Calculated properties

Calculations on the aqueous conversion of [Cu(C5HF6O2)(H2O)2] (tetrahedral, singlet, ligand bound by 2 carbonyl O) to [Cu(C5HF6O2)(H2O)] (trigonal planar, singlet, ligand bound by 2 carbonyl O) (balanced by liquid water; ligand, in any protonation state: hexafluoroacetylacetonate) with ωB97M-V/SMD//B3LYP-D4 with 12 explicit outer waters and a learned potential's vibrations (remark: not checked against measurements; unsure by about 10 kJ/mol) yield a change in standard Gibbs free energy at 25 °C of 8.0 kJ mol⁻¹. With r²SCAN-D4/SMD//B3LYP-D4 with no outer waters, we obtain for the aqueous conversion of [Mg(HPO4)(H2O)5] (octahedral, singlet, ligand bound by 1 phosphoryl O, protonated at phosphoryl O) to [Mg(HPO4)(H2O)4] (octahedral, singlet, ligand bound by 2 phosphoryl O, protonated at phosphoryl O) (balanced by liquid water; ligand, in any protonation state: phosphate) (remark: not checked against measurements) a change in standard Gibbs free energy at 25 °C of 14.5 kJ mol⁻¹. With r²SCAN-D4/SMD//B3LYP-D4 with no outer waters, we obtain for the aqueous conversion of C4H7NO4 (singlet, closed by a hydrogen bond from an acidic OH to another of its oxygens, protonated at amine N and carboxyl O) to C4H7NO4 (singlet, protonated at amine N and carboxyl O) (ligand, in any protonation state: L-aspartate) (remark: not checked against measurements) a change in standard Gibbs free energy at 25 °C of 11.6 kJ mol⁻¹. Calculations on the aqueous conversion of [Hf(CO3)(OH)2(H2O)3] (pentagonal bipyramidal, singlet, ligand bound by 2 O) to [Hf(CO3)(OH)2(H2O)2] (trigonal prismatic, singlet, ligand bound by 2 O) (balanced by liquid water; ligand, in any protonation state: carbonate) with LC-ωPBE-D3(BJ)/SMD//B3LYP-D4 with no outer waters (remark: not checked against measurements) yield a change in standard Gibbs free energy at 25 °C of 7.5 kJ mol⁻¹. With LC-ωPBE-D3(BJ)/SMD//B3LYP-D4 with no outer waters, we obtain for the aqueous conversion of [Zr(CH4N2O)(OH)4(H2O)] (distorted octahedral, singlet, ligand bound by 1 carbonyl O) to [Zr(CH4N2O)(OH)4] (trigonal bipyramidal, singlet, ligand bound by 1 carbonyl O) (balanced by liquid water; ligand, in any protonation state: urea) (remark: not checked against measurements) a change in standard Gibbs free energy at 25 °C of 5.9 kJ mol⁻¹. With PBE0-D3(BJ)/SMD//B3LYP-D4 with no outer waters, we obtain for the aqueous conversion of [Fe(NO2)(H2O)5]²⁺ (pentagonal bipyramidal, sextet, ligand bound by 2 O) to [Fe(NO2)(H2O)5]²⁺ (octahedral, sextet, ligand bound by 1 N) (ligand, in any protonation state: nitrite) (remark: not checked against measurements) a change in standard Gibbs free energy at 25 °C of 4.7 kJ mol⁻¹. Calculations on the aqueous conversion of [VOCl2(OH)(H2O)]⁻ (distorted trigonal bipyramidal, doublet) to [VOCl2(OH)(H2O)2]⁻ (octahedral, doublet) (reaction balanced with liquid water) with r²SCAN-D4/SMD//B3LYP-D4 with no outer waters (remark: not checked against measurements) yield a change in standard Gibbs free energy at 25 °C of 13.6 kJ mol⁻¹. With PBE0-D3(BJ)/SMD//B3LYP-D4 with no outer waters, we obtain for the aqueous conversion of [Mn(H2O)6]²⁺ (octahedral, sextet) to [Mn(H2O)5]²⁺ (trigonal bipyramidal, sextet) (reaction balanced with liquid water) (remark: not checked against measurements) a change in standard Gibbs free energy at 25 °C of 15.2 kJ mol⁻¹.